First-principles data

crystal  space group  system  functional  remark  result
LaIrAl2  R3m  In substituting for Al (site 2 of 2), 1 in 16  DFT-LDA  doubtful: it includes the strain energy of another functional's geometry  energy of substitution 0.4 eV
NbPdTe<sub>2</sub>  P2<sub>1</sub>/c, monoclinic  2D sheet, layer count 2  rev-vdW-DF2  -  average DOS within approximately ±0.2 eV of the Fermi level 0.481 states/eV per atom
aluminum chloride  R-3  -  rev-vdW-DF2  -  theoretical direct band gap 5.568 eV
Mo<sub>3</sub>Cr  P4/mmm, tetragonal  niobium dopant on a molybdenum site (14-fold site), substituted fraction x = 1/24  hybrid DFT (HSE06)  -  energy of substitution -0.4 eV
RuCoNi  I4mm  (100) surface, 10.2 Å film  DFT (PBEsol)  -  average DOS within approximately ±0.2 eV of the Fermi level 1.570 states/eV per atom; spin polarization around the Fermi energy -10.13 %; maximum local spin moment 1.748 Bohr magnetons
Ga4Al2PAs5  P1  neutral H interstitial, 24-atom cell, from the pure elements  PBEsol+D3(BJ)  doubtful: it includes the strain energy of another functional's geometry  E<sub>f</sub> 1.5 eV
Pd2Au8Al  P-1  -  hybrid DFT (HSE06)  -  average DOS within approximately ±0.4 eV of the Fermi level 0.283 states/eV per atom
HfCu<sub>2</sub>  I4/mmm, tetragonal  (110) surface plane, 4.6 Å thick  DFT-LDA  -  average DOS within approximately ±0.2 eV of the Fermi level 0.526 states/eV per atom
Ga<sub>2</sub>AlN<sub>2</sub>P  Imm2, orthorhombic  (100) surface plane, 10.2 Å thick  PBEsol+D3(BJ)  -  ionization potential (IP) 5.4 eV
TiCu3S4  I-42m  neutral Cu vacancy (site 1 of 2), 32-atom cell  HSEsol  -  average DOS within approximately ±0.4 eV of the Fermi level 0.600 states/eV per atom
Y<sub>4</sub>CuZn<sub>2</sub>Ga  R-3m, rhombohedral  (11-20) surface plane, 4.9 Å thick  HSE03  doubtful: it includes the strain energy of another functional's geometry  surface energy σ 1.1 J/m²
V<sub>2</sub>Ru  I4/mmm, tetragonal  neutral boron interstitial, 27-site supercell, μ_Ru at the Ru-rich limit  DFT (r2SCAN)  -  E<sub>f</sub> 1.8 eV
Sc8Hf2Zr  P-1  (100) surface, 15.8 Å film  hybrid DFT (HSE06)  doubtful: it includes the strain energy of another functional's geometry  surface energy σ 1.2 J/m²
Zr6RuIn  R-3  neutral In interstitial, 32-atom cell  HISS  -  average DOS within approximately ±0.4 eV of the Fermi level 0.689 states/eV per atom
SrPb<sub>2</sub>F<sub>6</sub>  Immm, orthorhombic  (001) surface plane, 12.4 Å thick  hybrid DFT (HSE06)  -  surface energy σ 0.3 J/m²
CaZnAs  C2/m, monoclinic  (010) surface plane, 6.3 Å thick  TM  -  electron affinity (EA) 3.3 eV